Calculated properties

| Compound | Case | Method | Result |
|---|---|---|---|
| saddle point for the gas-phase MoO2Br2 + HCOOH → MoO(HCOO)(OH)Br2 addition | reaction path with spin multiplicity 1 | ωB97X-D3(BJ) | length of the breaking H–O bond 1.82 Å; Mayer bond order of the scissile hydrogen–oxygen bond 0.07; forming Mo–O bond length 2.01 Å; Mayer bond order of the forming Mo-O bond 0.73; forming H–O bond length 0.99 Å; Mayer bond order of the forming H-O bond 0.86 |
| the transition state of the gas-phase reaction Mo(cyclo[CH2CHCHCHCHCHCH])(CO)2 + Si(OH)(CH3)(OSiH3)2 → MoH(cyclo[CH2CHCHCHCHCHCH])(OSi(CH3)(OSiH3)2)(CO)2 | singlet path; second reactant: a molecular model of a silanol beside a methyl; surface modeled: a low-k organosilicate | ωB97X-D3(BJ) | length of the breaking H–O bond 1.42 Å; Mayer bond order of the scissile hydrogen–oxygen bond 0.22; forming Mo–H bond length 1.69 Å; Mayer bond order of the forming Mo-H bond 0.56; forming Mo–O bond length 2.19 Å; Mayer bond order of the forming Mo-O bond 0.37 |